1. Ga-Zn-O in the amorphous phase (Ga:Zn at. ratio 1:2), Ga atom (bonded to 5 O; 3.63 Å from the defect) at an O vacancy holding one H (charge +1; as H on metal; the missing O was bonded to 1 Ga and 2 Zn; nearest metals Ga at 1.7 Å, Zn at 1.9 Å, Zn at 3.3 Å, Zn at 3.3 Å and Ga at 3.3 Å): LAK on r2SCAN geometries (remark: such values missed their lab check; a learned potential made the glass) ⁷¹Ga quadrupole coupling constant (C_Q) -11.2 MHz
2. the reaction AlClI2* → AlClI* + I* on Al-terminated Ni2Al3(10-11): r2SCAN+rVV10//rev-vdW-DF2 (remark: the same calculation in rev-vdW-DF2 missed its lab check) forward activation barrier from the adsorbed reactant 0.31 eV, saddle-point energy with respect to the gaseous reactant -2.63 eV
3. In2O3 with an amorphous structure, O atom (neighbours In at 2.08 Å (which has 4 O), In at 2.11 Å (5 O), In at 2.17 Å (6 O)), quenched sample no. 7, free of defects, convolved with a 1 eV broadening function, energies calibrated on the observed peak of ZnO: r2SCAN with half a core hole (remark: not checked against measurements; a learned potential made the glass) cross section at the 1st of 2 maxima in the O K-edge NEXAFS spectrum 0.91 Mb, X-ray absorption cross-section σ at the 2nd of 2 O K-edge peaks 1.10 Mb
4. amorphous In-Zn oxide (In:Zn = 1:1), O atom (bonded to 4 In; 3.01 Å from the defect) at an O vacancy with one H 4.6 Å away (charge -1; as H on metal; the missing O was bonded to 3 In and 1 Zn; the metals nearest to the vacant site are In at 1.7 Å, In at 2.3 Å, In at 2.5 Å, In at 2.5 Å and Zn at 3.5 Å): r2SCAN (remark: not checked against measurements; a learned potential made the glass; it may ionize in a larger cell; metals trap two of the electrons, and in HSE06 such forms are almost never as stable as charge +1; without the cell's charged background, about 0.2 eV higher per unit of positive charge; with the core hole its sign may differ) initial-state O 1s core-level binding energy shift relative to the O average in the defect-free film 0.29 eV, ΔEB(O 1s, initial state) with respect to the same site in the defect-free cell -0.05 eV
5. reaction AlH3(N(CH3)3)* → AlH2(N(CH3)3)* + H* on Al-terminated RuAl(100) precovered with 2.5 (EtCp) per nm², slab area 1.61 × 10⁻¹⁴ cm² per cell: r2SCAN+rVV10//rev-vdW-DF2 (remark: the same calculation in rev-vdW-DF2 missed its lab check on clean surfaces' barriers; the layer rearranges into a higher form than its reference, and a lower one may exist; the search may have missed a lower arrangement of the layer) forward activation barrier from the adsorbed reactant 1.46 eV
6. the reaction CHCHCCHCCH* → CHCCHCCHC* + H* on Rh(100): r2SCAN+rVV10//rev-vdW-DF2 (remark: the same calculation in rev-vdW-DF2 missed its lab check) forward activation barrier from the adsorbed reactant 0.64 eV
7. Ga-Zn-O in the amorphous phase (Ga:Zn at. ratio 1:1), random atom, in the absence of defects: HSE06 ΔSCF on r2SCAN geometries (remark: not checked against measurements; a learned potential made the glass) site-averaged Ga 2p CLS (16 sites, site BE minus mean Ga BE in the defect-free film) -0.02 eV, XPS binding-energy shift of Ga 2p from the gallium average in the defect-free film (lowest value among 16 sites) -0.40 eV, Ga 2p chemical shift with respect to the average Ga 2p binding energy in the defect-free film, highest of 16 sites 0.39 eV, 1-sigma scatter of the gallium 2p core-electron binding energy shift (ΔCEBE) across 16 sites 0.22 eV, Ga 2p BE shift vs. the defect-free film's Ga mean (average of the 13 sites with 4 O as bonded neighbors) 0.00 eV, Ga 2p BE shift vs. the defect-free film's Ga mean (average of the 3 sites with 5 O as bonded neighbors) -0.12 eV
8. monoclinic HfO2, complex formed by indium substituting for hafnium and nitrogen substituting for oxygen, charge +3, spin 1/2, on the O site with 3 Hf at a mean 2.08 Å, about C1 symmetry, nucleus: In with 6 O at 2.07 to 2.26 Å, part of the defect, 2.93 Å from the atom with the most spin: HSE06 ¹¹⁵In nuclear quadrupole coupling constant 141 MHz, asymmetry of the EFG tensor 0.39, site spin magnetisation (Voronoi-cell integration) -0.001 electrons
9. B- and P-doped silica glass with B:P:Si = 3:2:14 (simulated as Si28B6P4O75), reaction P=O + HCl → P(Cl)-OH of one molecule with one P=O bond, one reaction site chosen for a low transition state: 1.45 Å double bond, attacked P 4-fold coordinated by O, doubly bonded O coordinated to 1 P: transition-state theory on r2SCAN+rVV10 (remark: not checked against measurements; the glass is a bond-switching model; the highest of 2 saddles; no tunnelling or back reaction) log10 of the pre-exponential factor in s⁻¹ at 25 °C, including the zero-point contribution 10.7, log10 rate coefficient (s⁻¹, molecule already at the bond, 400 °C) 4.0, log10 of the number of reactions per bond per second at 400 °C when equilibrated with the gas at 1 bar 0.3, log10 of the pre-exponential factor in s⁻¹ at 400 °C, including the zero-point contribution 11.5, log10 rate coefficient (s⁻¹, molecule already at the bond, 900 °C) 7.5, log10 of the number of reactions per bond per second at 900 °C when equilibrated with the gas at 1 bar 2.3
10. dissociation step *CH3N(CH3)CH2CHN(CH3)CH3 → *CH3N(CH3)CH2CH + *N(CH3)2 on the (110) facet of CoSi2 terminated by both Co and Si: r2SCAN+rVV10//rev-vdW-DF2 (remark: the same calculation in rev-vdW-DF2 missed its lab check) forward activation barrier from the adsorbed reactant 0.99 eV
11. C [Fd-3m], vanadium (V, which isn't a vacancy) on C's site, net spin 0 μB at charge +1 and 1 μB at charge 0: r2SCAN (remark: such values missed their lab check) ΔE_rel at q = +1, initial geometry q = 0 0.32 eV, Huang–Rhys S of the final charge state +1 after a vertical transition at the geometry of charge state 0 7.2, effective phonon frequency ħΩ for charge state +1 in the +1/0 configuration coordinate diagram 45 meV, ΔE_rel at q = 0, initial geometry q = +1 0.76 eV, Huang–Rhys S of the final charge state 0 after a vertical transition at the geometry of charge state +1 23, effective phonon frequency ħΩ for charge state 0 in the +1/0 configuration coordinate diagram 34 meV
12. cubic W [Im-3m], solute element Si at the (110)-oriented free surface, stepped (5 4 -1) surface without reconstruction, 11.6 Å terraces, steps parallel to [1-11], one first-layer W at the terrace center replaced by Si for every 8.2 Å of step: PBEsol Δz above the unrelaxed top layer of the terrace 0.00 Å, minimum Si-W distance 2.69 Å
13. HfZrO4 [P2_1], strontium substituting for hafnium, atomically ordered alloy: r2SCAN N_unpaired (q = 0) 0.0, N_unpaired (q = -1) 1, N_unpaired (q = -2) 0.0
14. threefold-coordinated Ge with two O and one Ge neighbours and an unpaired dangling bond, near the GeO2/Ge(001) interface (model 2), 1.1 Å into the amorphous GeO2 from interface 1, total charge 0, reaction: Ge• + NH3 → Ge-NH2 + H: HSE06 + transition-state theory with a kT/h prefactor (remark: one path at one site in one model; the bonds that change differ from those named; the released atom ends up bonded, not free; a carrier stays in the bands, so the reacting atoms have another charge; not checked against measurements) common logarithm of the forward rate coefficient in s⁻¹, with zero-point correction, at 125 °C -4.5, common logarithm of the forward rate coefficient in s⁻¹, with zero-point correction, at 400 °C 2.8, zero-point-corrected log10 of the reverse reaction rate in s⁻¹ at 125 °C 1.2, zero-point-corrected log10 of the reverse reaction rate in s⁻¹ at 400 °C 6.2
15. Hf0.25Zr0.75O2 (polar orthorhombic Pca2₁) doped with Al on 6.25% of the cation sublattice and charge-balanced by vacancies on 1.56% of O sites, fully relaxed, one Zr23Hf7Al2O63 SQS, lowest unconstrained polarization switching pathway found for 32 f.u.: LDA (remark: not checked against measurements) ferroelectric switching energy barrier 29.6 meV per formula unit
16. bare GaP(110), reaction H2Se(g) → SeH* + H* (dissociative adsorption; SeH goes to the Ga atom and H to the P atom) at two bonded surface atoms (bare Ga and bare P), simulation box cross-sectional area: 1.25 nm2: r2SCAN+rVV10 (remark: charges from the smooth valence density) QTAIM charge on the reacting P atom at the transition state -0.73 e, QTAIM charge on the reacting Ga atom at the transition state 0.87 e, QTAIM charge on the reacting Se atom at the transition state -0.16 e, QTAIM charge on the reacting H atom at the transition state 0.08 e